a-SiO2 slab carrying 1.4 free OH per nm² of surface, etch step (*O)SiF3 + H2O(g) → *OH + SiF3(OH)(g) (H2O breaking the last Si-O back bond; once the site has reacted with 2 HF), at the silicon atom originally bound to fluorine at 1.56, 1.57 and 1.58 Å and to oxygen at 1.59 Å, with the 1.59 Å bond being cleaved, 1.45 nm² slab model / HSE06-D3(BJ)//r²SCAN+rVV10 with a ωB97M-V cluster correction (remark: r2SCAN+rVV10 missed its lab check on barriers; a higher saddle may lie on the way; one patch of a glass that a learned potential made; one site of one small amorphous model; the surface is metastable, as it has a lower form) / ΔE‡ relative to the adsorbed reactants: 1.15 eV / barrier height relative to the separated reactants: 0.58 eV / reverse activation energy relative to the adsorbed products: 1.03 eV